First-principles data

Within r2SCAN, NbCu7 in Fm-3m (-1.6% biaxial strain in the (001) plane) (remark: doubtful) is found to have a magnetic moment per atom of 0.2 μ_B/atom.
Within TM, Pt2PdFe9 in P4/mmm (-1% [001] uniaxial strain) is found to have a magnetic moment per atom of 2.1 μ_B/atom.
Within r2SCAN, Tl2MnSiSe4 in I-42m is found to have a magnetic moment per atom of 0.0 μ_B/atom.
FeTi2Si2 in P4/mbm was studied in PBEsol, where its magnetic moment per atom equals 0.2 μ_B/atom.
Sc4TiMnCo6 in P-3m1 was studied in PBEsol, where its magnetic moment per atom equals 0.1 μ_B/atom.
Gd6Pd7Cd in R-3 was studied in PBE+U, where its magnetic moment per atom equals 3.1 μ_B/atom.
Within LDA, ScMnPd2 in P4/mmm is found to have a magnetic moment per atom of 0.9 μ_B/atom.
Sc2NiVO6 in R3 was studied in vdW-DF-cx+U, where its magnetic moment per atom equals 0.3 μ_B/atom.
Within PBEsol, MgIrRuFeC in Pmmm (remark: not the ground state) is found to have a magnetic moment per atom of 0.4 μ_B/atom.
Within r2SCAN+D3(BJ), PtNO2F6 in Cmmm (-1.6% [010] uniaxial strain) is found to have a magnetic moment per atom of 0.1 μ_B/atom.
Measurements on LaFeO3 (orthorhombic perovskite, Pnma) find a saturation moment per atom of 0.0088 μB (single crystal, in a saturating field, weak ferromagnetic moment of canted antiferromagnet, bulk). Within ωB97X, LaFeO3 in Imma is found to have a magnetic moment per atom of 0.0 μ_B/atom.
Sr2CrNbO6 in C2/m (AFM, alternating (001) planes) was studied in HSE06, where its magnetic moment per atom equals 0.0 μ_B/atom.
MgHgMn2Te4 in R3m was studied in HSE06 (remark: not the ground state), where its magnetic moment per atom equals 1.2 μ_B/atom.
Within PBEsol, Sr2MnNbO6 in Fm-3m (initially in the Fm-3m phase) is found to have a magnetic moment per atom of 0.2 μ_B/atom.
La2Fe4RhB4 in Fmmm was studied in mBEEF, where its magnetic moment per atom equals 0.3 μ_B/atom.
Within r2SCANh, CaCoS2O8 in C2/m is found to have a magnetic moment per atom of 0.2 μ_B/atom.